First-principles data

formula; space group; functional; width of hyperbolic range [eV]; mean interband ε2 from 800 to 2500 nm
Hf4BN2; Cmcm; r2SCAN; 0.00; 30
Pd3Pt4Sb; I4/mmm; r2SCAN; 0.00; 70
intermetallic YPt3Ga2; P63/mmc; r2SCAN; 0.00; 37
intermetallic SrZnAl; C2/m; r2SCAN; 0.00; 26
intermetallic Sr2PtAgIn4; Amm2; r2SCAN; 0.00; 33
potassium scandium copper phosphide (KScCu2P2); P-3m1; r2SCAN; 0.35; 1.4
Fe2CoZn; P4/mmm; r2SCAN; 0.00; 48
hafnium copper carbide (Hf3CuC); Cmcm; r2SCAN; 0.00; 35
intermetallic Ca2Au3In6; P-62m; r2SCAN; 0.00; 50
magnesium rhodium gallium silicide (Mg4Rh2GaSi); P-6m2; r2SCAN; 0.12; 16
intermetallic Sr2LaAu6; P6/mmm; r2SCAN; 0.00; 18
intermetallic La2Pt4AuAl3; P-4m2; r2SCAN; 0.00; 46
intermetallic Sr2In7Ga; P-4m2; r2SCAN; 0.26; 28
intermetallic ScZr2Ir3; P4/mmm; r2SCAN; 0.00; 24
La3SbSe2; P-3m1; r²SCAN+rVV10; 0.00; 6.9
YPt6Cu; P4/mmm; r2SCAN; 0.00; 52